First-principles data

Sr2Au intermetallic in Pnnm, (001) slab, 9.0 Å thick film; DFT-PBEsol; density of states within about 0.2 eV of the Fermi level 0.734 states/eV per atom